Computed values

germanium and titanium co-doped Hf0.5Zr0.5O2, antipolar orthorhombic phase (Pbca), at 6.25% and 6.25% of cation sites, respectively, stress-free, one quasi-random Hf14Zr14Ge2Ti2O64 cell; r2SCAN+rVV10; mean Bader charge on Ge atoms 2.49 e; mean Bader charge on Hf atoms 2.73 e; mean Bader charge on Zr atoms 2.69 e; mean Bader charge on Ti atoms 2.35 e; mean Bader charge on O atoms -1.34 e